First-principles data

Formula, Case, Functional, Remark, Energy of the heaped or upright form less the flat-lying form [eV]
a 3-atom Al cluster on α-cristobalite SiO2(101) with 4.9 F per nm², unreacted with the surface, r2SCAN+rVV10, this method missed its lab check; rests on an intact structure that is metastable against reacting with the surface, 0.12
Pd4 cluster adsorbed on the bare TiN(111) surface with Ti termination, unreacted with the surface, PBEsol, "the same calculation in r2SCAN+rVV10 missed its lab check; includes a change of the slab's own moment; a larger cell may hold a lower, longer shape; the slab's magnetism may be an artefact", 2.42
Ti6 adsorbed on single-layer 1T-HfS2, unreacted with the surface, HSE06+D3(BJ)//r2SCAN+rVV10, the same calculation in r2SCAN+rVV10 missed its lab check; the program warned about an electronic state; its magnetic state differs between methods, 0.23
Sb5 cluster adsorbed on clean alpha-Al2O3(0001), unreacted with the surface, rev-vdW-DF2, the same calculation in r2SCAN+rVV10 missed its lab check; the flat form isn't level, 0.14
cluster of 5 Bi atoms on a 1L h-BN sheet, unreacted with the surface, rev-vdW-DF2, the same calculation in r2SCAN+rVV10 missed its lab check, -0.83
a 4-atom Au cluster on bare β-Mo2N(001), unreacted with the surface, r2SCAN+rVV10, this method missed its lab check; the slab's magnetism may be an artefact, 1.70
adsorbed aluminum cluster of 5 atoms on single-layer MoS2, unreacted with the surface, r2SCAN+rVV10, "this method missed its lab check; a larger cell may hold a lower, longer shape", 0.10
Rh_3 cluster adsorbed on Ir(111), unreacted with the surface, PBEsol, the same calculation in r2SCAN+rVV10 missed its lab check, 1.94
adsorbed gold cluster of 5 atoms on single-layer WS2, unreacted with the surface, PBEsol, the same calculation in r2SCAN+rVV10 missed its lab check; the program warned about an electronic state; the flat form isn't level, -0.36
a 4-atom Ni cluster on monolayer WSe2, unreacted with the surface, HSE06+D3(BJ)//r2SCAN+rVV10, the same calculation in r2SCAN+rVV10 missed its lab check; rests on an intact structure that is metastable against reacting with the surface; the flat form isn't level, -0.31
adsorbed Ag cluster of size n = 6 on Si(111) whose top Si atoms each carry one H, unreacted with the surface, PBEsol, "the same calculation in r2SCAN+rVV10 missed its lab check; a larger cell may hold a lower, longer shape; rests on an intact structure that is metastable against reacting with the surface", 0.01
a 2-atom Ir cluster on monolayer MoSe2, unreacted with the surface, PBEsol, the same calculation in r2SCAN+rVV10 missed its lab check; rests on an intact structure that is metastable against reacting with the surface; the flat form isn't level, 0.14
4-atom Rh cluster on the bare GaN(10-10) surface, unreacted with the surface, PBEsol, "the same calculation in r2SCAN+rVV10 missed its lab check; a larger cell may hold a lower, longer shape", 0.51
4-atom Sb cluster on the bare m-HfO2(-111) surface, unreacted with the surface, HSE06+D3(BJ)//r2SCAN+rVV10, the same calculation in r2SCAN+rVV10 missed its lab check; the flat form isn't level, -0.25
4-atom Ag cluster on the bare MgO(100) surface, unreacted with the surface, r2SCAN+rVV10, this method missed its lab check, 0.00
a 6-atom Cu cluster on bare hexagonal La2O3(0001), unreacted with the surface, r2SCAN+rVV10, this method missed its lab check, 0.14
Ta_6 cluster adsorbed on W(110), unreacted with the surface, RPBE, the same calculation in r2SCAN+rVV10 missed its lab check, 1.15
a 4-atom Sb cluster on Ru(0001), unreacted with the surface, RPBE, "the same calculation in r2SCAN+rVV10 missed its lab check; a larger cell may hold a lower, longer shape", 2.93
a 2-atom Pt cluster on Pt(111), unreacted with the surface, PBEsol, the same calculation in r2SCAN+rVV10 missed its lab check, 2.16
a 4-atom Cu cluster on β-Si3N4(10-10) with 4.5 NH2 and 4.5 NH per nm², unreacted with the surface, HSE06+D3(BJ)//r2SCAN+rVV10, the same calculation in r2SCAN+rVV10 missed its lab check; may include a change of the surface itself; an atom lies within the surface, 0.07
adsorbed copper cluster of 2 atoms on single-layer MoTe2, unreacted with the surface, r2SCAN+rVV10, this method missed its lab check, 0.09
Cu_6 cluster adsorbed on Rh(111), unreacted with the surface, PBEsol, the same calculation in r2SCAN+rVV10 missed its lab check, 0.92
2-atom Au cluster on bare distorted cubic TaN(100), unreacted with the surface, RPBE, "the same calculation in r2SCAN+rVV10 missed its lab check; the heaped form may be barely stable, or a saddle; a soft, vacancy-free slab, unlike the real crystal", 0.86
3-atom Cu cluster on the bare GaAs(110) surface, unreacted with the surface, rev-vdW-DF2, the same calculation in r2SCAN+rVV10 missed its lab check; an atom lies within the surface, 0.08